First-principles data

GGA-PBE gives Cu3Au-type ZrIr₃ (1 1 1) (11.5-Å-thick slab) a mean density of states in a window of roughly ±0.2 eV centred on EF of 1.023 states/eV per atom. GGA-PBE gives orthorhombic PbFe₂S₃ (Cmcm, No. 63) a total magnetic moment per atom of 0.34 μB per atom.